Simulation summary

Compound & Space group & Case & Functional & Remark & Defect formation enthalpy ΔH$_{f}$ [eV] \\
\hline
ordered In$_{0.25}$Ga$_{0.25}$Al$_{0.5}$N & No. 112 & neutral gallium vacancy, relative to the pure elements, supercell of 32 atoms & vdW-DF-cx & doubtful: it includes the strain energy of another functional's geometry & 7.38 \\
MgCu$_{2}$Zn$_{10}$ & No. 2 & neutral zinc vacancy (14-fold site), relative to the pure elements, supercell of 26 atoms & DFT (LDA) & doubtful: it includes the strain energy of another functional's geometry & 0.59 \\
HfSn$_{3}$S$_{3}$Se$_{5}$ & No. 156 & neutral antisite selenium on the tin sublattice (site 3 of 3), relative to the pure elements, supercell of 36 atoms & vdW-DF-cx & doubtful: it includes the strain energy of another functional's geometry & 1.78 \\
B$_{4}$PAsSb$_{2}$ & No. 121 & neutral antisite antimony on the phosphorus sublattice, relative to the pure elements, supercell of 40 atoms & hybrid DFT (HSE06) & - & 1.41 \\
Pd$_{3}$Au$_{4}$AgSn$_{8}$ & No. 164 & neutral antisite silver on the gold sublattice (next to 1 Ag, 1 Pd and 6 Sn), relative to the pure elements, supercell of 48 atoms & SevenNet-0 (machine-learned potential) & - & 0.40 \\
Ga$_{7}$P$_{2}$As$_{5}$ & No. 8 & neutral gallium vacancy (site 5 of 7), relative to the pure elements, supercell of 28 atoms & DFT (PBEsol) & - & 3.18 \\
BaPdRhGe$_{2}$ & No. 119 & neutral antisite germanium on the rhodium sublattice, relative to the pure elements, supercell of 25 atoms & hybrid DFT (HSE06) & doubtful: it includes the strain energy of another functional's geometry & 1.87 \\
Rb$_{2}$KAs & No. 194 & neutral arsenic vacancy, relative to the pure elements, supercell of 32 atoms & PET-MAD-S 1.6 (machine-learned potential) & - & 2.58 \\
MoVS$_{2}$Se$_{2}$ & No. 187 & neutral antisite selenium on the molybdenum sublattice, relative to the pure elements, supercell of 24 atoms & rev-vdW-DF2 & - & 5.12 \\
Fe$_{2}$Pt$_{3}$ & No. 43 & neutral antisite iron on the platinum sublattice (site 1 of 2), 30-atom simulation cell, Pt-rich chemical potentials & MACE-MPA-0 (machine-learned potential) & - & 0.69 \\
C15 LuRh2 & Fd-3m & neutral N interstitial, 24-atom cell, Lu-rich & r2SCAN+SOC & - & 0.89 \\
W3Mo3Ni2 & P4mm & neutral W vacancy (next to 4 Mo, 4 Ni and 4 W), 32-atom cell, from the pure elements & hybrid DFT (HSE06) & doubtful: it includes the strain energy of another functional's geometry & 2.54 \\
Ag$_{2}$SnAsSe$_{4}$ & No. 1 & neutral arsenic vacancy, relative to the pure elements, supercell of 32 atoms & PET-MAD-S 1.6 (machine-learned potential) & - & 0.58 \\
In$_{4}$N$_{2}$PAs & No. 156 & neutral nitrogen vacancy (site 2 of 2), relative to the pure elements, supercell of 32 atoms & PET-OMat-S (machine-learned potential) & - & 0.47 \\
YNi$_{3}$AlB & No. 191 & neutral carbon in an interstitial position, relative to the pure elements, supercell of 36 atoms & hybrid DFT (HSE06) & doubtful: it includes the strain energy of another functional's geometry & 1.97 \\
YAgAl$_{2}$ & No. 12 & neutral yttrium vacancy (16-fold site), relative to the pure elements, supercell of 36 atoms & DFT (PBEsol) & - & 2.88 \\